We ran r2SCAN+rVV10 on La2Pd2Bi [P4/mbm, No. 127] and found that its La 5d partial density of states at the Fermi level per eV per La atom is 0.92, its La 4f partial density of states at the Fermi level per eV per La atom is 0.10, its Pd 4d partial density of states at the Fermi level per eV per Pd atom is 0.19, its Bi 6s partial density of states at the Fermi level per eV per Bi atom is 0.020 and its Bi 6p partial density of states at the Fermi level per eV per Bi atom is 0.49. We ran r2SCAN on TiNiRhSn [I-4m2, No. 119] and found that its Ti 3d partial density of states at the Fermi level per eV per Ti atom is 0.27, its Ni 3d partial density of states at the Fermi level per eV per Ni atom is 0.24, its Rh 4d partial density of states at the Fermi level per eV per Rh atom is 0.12, its Sn 5s partial density of states at the Fermi level per eV per Sn atom is 0.003 and its Sn 5p partial density of states at the Fermi level per eV per Sn atom is 0.068. When Sc6TeSe2S3 [C2/m] is calculated with r2SCAN, the Sc 3d partial density of states at the Fermi level per eV per Sc atom is 0.82, the Te 5s partial density of states at the Fermi level per eV per Te atom is 0.004, the Te 5p partial density of states at the Fermi level per eV per Te atom is 0.075, the Se 4p partial density of states at the Fermi level per eV per Se atom is 0.058 and the S 3p partial density of states at the Fermi level per eV per S atom is 0.028. We ran r2SCAN on Ba2Ag2Au4Al [I4/mmm] and found that its Ba 5d partial density of states at the Fermi level per eV per Ba atom is 0.45, its Ag 4d partial density of states at the Fermi level per eV per Ag atom is 0.035, its Au 5d partial density of states at the Fermi level per eV per Au atom is 0.045 and its Al 3p partial density of states at the Fermi level per eV per Al atom is 0.44. When Mg3InTe4 [I-42m, No. 121] is calculated with r2SCAN+rVV10, the In 5s partial density of states at the Fermi level per eV per In atom is 1.23, the In 5p partial density of states at the Fermi level per eV per In atom is 0.063, the Te 5s partial density of states at the Fermi level per eV per Te atom is 0.028 and the Te 5p partial density of states at the Fermi level per eV per Te atom is 0.43. When Pd4Au3Sn2 [C2/m, No. 12] is calculated with r2SCAN, the Pd 4d partial density of states at the Fermi level per eV per Pd atom is 0.22, the Au 5d partial density of states at the Fermi level per eV per Au atom is 0.092, the Sn 5s partial density of states at the Fermi level per eV per Sn atom is 0.099 and the Sn 5p partial density of states at the Fermi level per eV per Sn atom is 0.37. We ran r2SCAN on Ba2PaZrO6 [P4/mmm, No. 123] and found that its Ba 5d partial density of states at the Fermi level per eV per Ba atom is 0.086, its Pa 6d partial density of states at the Fermi level per eV per Pa atom is 0.018, its Pa 5f partial density of states at the Fermi level per eV per Pa atom is 3.75, its Zr 4d partial density of states at the Fermi level per eV per Zr atom is 0.26 and its O 2p partial density of states at the Fermi level per eV per O atom is 0.004. We ran r2SCAN on Zr4InSnC2 [P-6m2, No. 187] and found that its Zr 4d partial density of states at the Fermi level per eV per Zr atom is 0.48, its In 5s partial density of states at the Fermi level per eV per In atom is 0.023, its In 5p partial density of states at the Fermi level per eV per In atom is 0.18, its Sn 5s partial density of states at the Fermi level per eV per Sn atom is 0.027, its Sn 5p partial density of states at the Fermi level per eV per Sn atom is 0.25 and its C 2p partial density of states at the Fermi level per eV per C atom is 0.047.